Calculated properties

ordered Mg0.5Cd0.5Se0.25Te0.75 (space group Amm2), ε_[001] = +2%, uniaxial by hybrid DFT (HSE06) -> computed band gap 1.90 eV
ordered Si0.5Sn0.5 (space group R3m), ε_[11-20] = -2.25%, uniaxial by LAK -> computed band gap 0.00 eV